DFT results

| formula | system | theory | remark | result |
|---|---|---|---|---|
| Hf₀.₅Zr₀.₅O₂ + 6.25 at.% B (cation basis), orthorhombic Pbca, antipolar, with 1.56% of O sites empty to balance the dopant charge | cell and ions relaxed to zero stress, single Hf₁₅Zr₁₅B₂O₆₃ SQS cell | HSE06 on r2SCAN+rVV10 geometries | not checked against measurements | calculated bandgap (counting any defect levels) 5.27 eV |
| Ca-substituted polar orthorhombic HfO₂ with Ca on 3.12% of cation sites and 1.56% of the O sites vacant to compensate it | (001) film, equibiaxial strain -1%, one SQS realization (Hf₃₁CaO₆₃), lowest unconstrained path found for polarization switching in 32 f.u. | HSE06 on r2SCAN+rVV10 geometries | - | calculated bandgap (at the transition state) 5.33 eV |
| Al,F-codoped polar orthorhombic ZrO₂ (Pca2₁) with Al on 6.25% of cation sites and F on 3.12% of anion sites | zero stress, single Zr₃₀Al₂O₆₂F₂ SQS cell, homogeneous polarization switching with polar and spacer layers interchanged | HSE06 on r2SCAN+rVV10 geometries | - | calculated bandgap (at the transition state) 5.72 eV |
| La-doped monoclinic Hf₀.₅Zr₀.₅O₂ (P21/c) with La on 6.25% of cation sites and charge-compensating vacancies on 1.56% of O sites | +1% biaxial strain relative to the polar phase's (111) plane, lowest-energy orientation for this phase, one Hf₁₅Zr₁₅La₂O₆₃ SQS cell | HSE06 on r2SCAN+rVV10 geometries | not checked against measurements | calculated bandgap (counting any defect levels) 5.04 eV |
| zinc blende ZnO with Sr on 8.33% of the cation sites | stress-free, one quasi-random Zn44Sr4O48 cell | HSE06 on r2SCAN+rVV10 geometries | this method missed its lab check | calculated bandgap (counting any defect levels) 2.62 eV |
| 180° ferroelectric domain wall lying in the (101̄0) plane of wurtzite AlN | IDB* zigzag inversion domain boundary, -1% biaxial strain perpendicular to the c axis | HSE06 on r2SCAN+rVV10 geometries | not checked against measurements; small changes of the gap are unreliable | calculated bandgap (of a single domain, on the supercell's k-mesh) 5.85 eV; calculated bandgap (with the walls, on the supercell's k-mesh) 5.72 eV; E_VBM − E_VBM(single domain) 0.09 eV; CBM shift with respect to the single domain -0.03 eV |
| planar-constrained hexagonal h-GaN with 8.33% of the cations replaced by Zn and 4.17% by Nb | cell and ions relaxed to zero stress, single Ga₄₂Zn₄Nb₂N₄₈ SQS cell | HSE06 on r2SCAN+rVV10 geometries | this method missed its lab check | calculated bandgap (counting any defect levels) 2.62 eV |
| Fe-substituted polar orthorhombic ZrO₂ with Fe on 6.25% of cation sites and 1.56% of the O sites vacant to compensate it | zero stress, single Zr₃₀Fe₂O₆₃ SQS cell, homogeneous polarization switching with polar and spacer layers interchanged | HSE06 on r2SCAN+rVV10 geometries | - | calculated bandgap (at the transition state) 4.05 eV |
| (Y, Nb) co-doped BaTiO₃ perovskite (1 Y and 1 Nb on Ti sites per 8 f.u.) | lowest-energy arrangement identified, zero stress, space group Cm (No. 8) | HSE06 on r2SCAN+rVV10 geometries | not checked against measurements | calculated bandgap 3.66 eV |
| rutile TiO2 with 1 In for Ti and 1 V for Ti in 8 formula units | lowest arrangement found, stress-free, space group P1 | LDA | not checked against measurements | calculated bandgap 1.62 eV |
| multilayer MoSe₂ with 5 layers in AbA–BcB–CaC–AbA–BcB registry | sites labeled bottom to top, uppercase for anions and lowercase for cations | LDA | not checked against measurements | calculated bandgap 0.75 eV |
| polar orthorhombic (Pca21) HfO2 with Y on 6.25% of the cation sites and compensating vacancies on 1.56% of the O sites, with the dopants filling adjacent cation planes in turn, normal to the polar phase's b axis | stress-free, Hf30Y2O63 cell, uniform polarization reversal through the tetragonal structure | HSE06 on r2SCAN+rVV10 geometries | - | calculated bandgap (at the transition state) 5.41 eV |